DFT results

Calculations on GaCl3 adsorbed on a full inhibitor layer of (dimethylamino)trimethylsilane (bound by SiMe3(NMe2) → SiC5H14N* + ½ H2; 2.0 per nm²) on clean (110) facet of Mo (lateral cell area: 1.54 nm²) with transition-state theory on r²SCAN+rVV10 (remark: not checked against measurements; with estimated vibrations) yield an activation energy for molecular desorption from the Arrhenius equation at 250 °C of 2.02 eV, a log10(A_des / s⁻¹) for molecular desorption at 250 °C of 17.2, a base-10 logarithm of the rate constant for desorption of the intact molecule in s⁻¹ at 150 °C of -6.9, a base-10 logarithm of the rate constant for desorption of the intact molecule in s⁻¹ at 250 °C of -2.3 and a base-10 logarithm of the rate constant for desorption of the intact molecule in s⁻¹ at 350 °C of 0.8.
Calculations on rock salt GaN with Zn on 2.08% of the cation sites and O on 2.08% of the anion sites (stress-free, one quasi-random Ga47ZnN47O cell) with LDA (remark: not checked against measurements) yield a lattice parameter a of 4.185 Å.
With r²SCAN+rVV10, we obtain for tBuNH2 adsorbed on bare Ge(100), with buckled dimers (p(2×2)) (undissociated, 0.78 molecules/nm²) a net Bader charge of the adsorbate of 0.12 e and a vacuum level shift upon adsorption of -1.00 eV.
Calculations on an unsupported (-101) nanosheet comprising 8 cationic layers of m-HfO2 (P21/c) (pristine surfaces, ε_biaxial = -1.5%) with HSE06 on r²SCAN+rVV10 geometries (remark: not checked against measurements; the k-mesh can miss a band edge) yield an EA (bulk band edge, mean of both faces) of 2.05 eV.
Calculations on the B_Si–N_O pair in low quartz (silica) (charge +1, spin 1/2, about C1 symmetry, nucleus: Si with 3 O at 1.59 to 1.60 Å and 1 N at 1.89 Å, 1.89 Å from the atom with the most spin) with PBEsol on HSE06 geometries (remark: the isotropic part lacks core polarization) yield an isotropic part of the ²⁹Si hyperfine tensor of 21.7 MHz and a ²⁹Si dipolar hyperfine coupling T (A∥ = a_iso + 2T) of 0.48 MHz.
With r2SCAN, we obtain for wurtzite AlN with Ga on 16.7% of the cation sites and Y on 16.7% of the cation sites (stress-free, one quasi-random Al32Ga8Y8N48 cell, single domain) (remark: not checked against measurements) an e33 piezoelectric coefficient of 1.62 C/m², an e31 piezoelectric coefficient of -0.62 C/m², an e15 piezoelectric coefficient of -0.37 C/m² and a piezoelectric stress constant e31,f of a clamped thin film of -1.24 C/m².
Calculations on loss of one H atom from adsorbed CH3CH2CH2 to the surface, forming CH3CHCH2* and H*, on Si-terminated MoSi2(112) in the tetragonal phase with harmonic transition-state theory on RPBE//rev-vdW-DF2 (remark: the barrier may be too low, as DFT didn't follow the whole path) yield a log10 k_f(200 °C) in s⁻¹ of -5.0, a log10 k_f(300 °C) in s⁻¹ of -1.8, a log10 k_f(400 °C) in s⁻¹ of 0.5 and a 300 °C reverse rate constant per site at unit coverages, log10(k/s⁻¹) of 1.5.
Calculations on gaseous NiCl2(OMe2) with ωB97M-V//PBE0-D3(BJ) yield a broken-symmetry singlet–triplet energy difference, E(BS singlet) − E(triplet) of 61.1 kJ/mol.
Calculations on pseudomorphic Os on Ag(110) (3 monolayers) with r²SCAN+rVV10 (remark: two layers have merged into one denser, buckled layer) yield a work function of 4.97 eV, a shortest adlayer–Ag(substrate) interatomic distance, first adlayer of 2.80 Å, a first-layer Bader charge per atom of 0.00 e, an abs(m_s) per atom in the topmost layer, Hirshfeld partitioning of 0.00 Bohr magnetons and a d-band center of the top layer relative to the Fermi level of -1.72 eV.
With rev-vdW-DF2, we obtain for SiMe3(NEt2) adsorbed on bare Cu(111) (coverage 1.14 per nm², intact) (remark: the same calculation in r2SCAN+rVV10 missed its lab check) an adsorbate binding energy E_b (more negative = stronger binding) of -0.71 eV.
Calculations on PF3 adsorbed on Ru(0001) precovered with 2.5 I per nm² (1.59 nm² cell) with optB88-vdW//rev-vdW-DF2 (remark: the same calculation in rev-vdW-DF2 missed its lab check on clean surfaces; the layer rearranges into a lower form than its reference; the search may have missed a lower arrangement of the layer; the clean surface's cell may differ in width) yield a ΔΔE_ads vs. clean surface (positive = weaker binding) of -0.08 eV.
With DD-RSH-CAM, we obtain for the point defect As_F in rhombohedral aluminum fluoride a 300 K emission peak width (FWHM) for capture of a CBM electron by the +2 charge state of 1.02 eV.
Calculations on the 11 O atoms (those within 4 Å of the defect) at interstitial H (charge -1; as H on metal; nearest metals Ga at 1.6 Å, Zn at 1.8 Å, Ga at 3.0 Å, Zn at 3.2 Å and Ga at 3.3 Å) in amorphous InGaZnO4 of low density (5.24 g/cm³) with r2SCAN (remark: not checked against measurements; a learned potential made the glass; usually not the lowest form at this charge; without the cell's charged background, about 0.2 eV higher per unit of positive charge) yield a mean O 1s ΔBE (initial state, same atoms, defective minus defect-free) of 0.04 eV.
With r²SCAN+rVV10, we obtain for a single Co adatom on freestanding graphene with a divacancy passivated by 4 H atoms, one per edge atom (adsorbed state, relaxed) a Bader effective charge of Co, positive for electron loss of 0.46 e, a Hirshfeld moment on Co of 2.56 Bohr magnetons, a total magnetisation of 3 Bohr magnetons and a d_min(Co–C) of 2.12 Å.
Calculations on CH3CH(C)NCHCNCCH* on Ni(111) with rev-vdW-DF2 yield a minimum adsorbate–surface C–Ni distance of 1.83 Å, a minimum adsorbate–surface N–Ni distance of 1.90 Å, a maximum C–C bond distance in the adsorbate of 1.53 Å and a maximum C-N bond length within the adsorbate of 1.49 Å.
With r²SCAN+rVV10, we obtain for an unsupported (001) nanosheet comprising 8 cationic layers of m-Hf0.5Zr0.5O2 (P21/c) (alternating Hf and Zr planes, 2 O per surface per 27 Å² cell replaced by 2 F each) (remark: not checked against measurements) a mean bond length of F bound to 1 cation (at the face with the lower vacuum level) of 1.89 Å, a mean Bader charge of F bound to 1 cation (at the face with the lower vacuum level) of -0.66 e, a mean cation–F bond length for 2-coordinate F on the lower-vacuum-level side of 2.09 Å, a Bader charge averaged over F sites bound to 2 cations on the face of lower vacuum level of -0.74 e, a mean cation–O bond length for 3-coordinate O on the lower-vacuum-level side of 2.09 Å and a Bader charge averaged over O sites bound to 3 cations on the face of lower vacuum level of -1.30 e.
Calculations on gaseous WI3 (name: tungsten triiodide) with ωB97M-V//ωB97X-D3(BJ) yield a spin degeneracy of the electronic ground state of 4.
Calculations on partially Br-substituted Si(100)-(2×1):H (one H per dimer atom, 5.1 H nm⁻² exchanged for Br) (lateral cell area of 1.18 nm²) with rev-vdW-DF2//r²SCAN+rVV10 (remark: r2SCAN+rVV10 missed its lab check on level shifts) yield a vacuum level shift relative to the unmodified surface, referenced to the electrostatic potential deep in the slab of 0.68 eV.
Calculations on an isolated neutral Cs–Hf atom pair (lowest electronic state found, relative to the separated-atom limit) with scalar-relativistic ωB97M-V (remark: not checked against measurements; lacks spin-orbit coupling, which matters here) yield an interatomic potential energy U(r) at r = 1.2 Å of 139.5 eV, an interatomic potential energy U(r) at r = 1.3 Å of 96.20 eV, an interatomic potential energy U(r) at r = 1.4 Å of 66.34 eV, an interatomic potential energy U(r) at r = 1.5 Å of 45.92 eV, an interatomic potential energy U(r) at r = 1.6 Å of 32.09 eV and an interatomic potential energy U(r) at r = 1.8 Å of 15.59 eV.
With LDA, we obtain for a rutile (110) TiO2/ZrO2 SL (1 and 3 cation planes in turn, stress-free, space group Pm, the ideal rutile cell's axes a ≤ b, single domain at 0 K and fixed strain) (remark: the same calculation in r2SCAN+rVV10 missed its lab check; the cell is polar, so this may be a frozen ferroelectric's response; undoped rutile TiO2 comes out much too soft) a mean out-of-plane relative permittivity over a field sweep of ±1 MV cm⁻¹ of 39.0, an out-of-plane polarisation induced by a field of 1 MV/cm of 3.36 μC/cm2 and a W_st (1 MV/cm, E ⊥ layers) of 1.66 J/cm³.
With CCSD(T)//ωB97X-D3(BJ), we obtain for gaseous CMe (name: methylcarbon) an electron affinity (adiabatic) of 0.51 eV.
Calculations on HfCl4 on a TiN(111) slab whose next N layer is fully exchanged for O (coverage 1.08 per nm², reacted: split into HfCl3 (on O) and Cl (on Ti), 1 Hf-Cl bond opened) with r²SCAN+rVV10 (remark: not checked against measurements; an idealized termination; other products may be lower) yield an adsorption energy with surface reaction, referenced to the gas-phase molecule (exothermic negative) of -1.64 eV.
Calculations on the aqueous conversion of [Bi(NH3)2(OH)(H2O)3]²⁺ (roughly octahedral, singlet) to [Bi(NH3)2(OH)(H2O)]²⁺ (seesaw, singlet) (water gained or lost referenced to the liquid) with LC-ωPBE-D3(BJ)/SMD//B3LYP-D4 with no outer waters (remark: not checked against measurements) yield a standard Gibbs free energy change at 25 °C of -3.1 kJ/mol.
With scalar-relativistic r²SCAN, we obtain for an isolated neutral Cr–Lu atom pair (lowest electronic state found, relative to the separated-atom limit) (remark: not checked against measurements) an interatomic potential energy U(r) at r = 2.2 Å of -0.219 eV and an interatomic potential energy U(r) at r = 2.4 Å of -0.683 eV.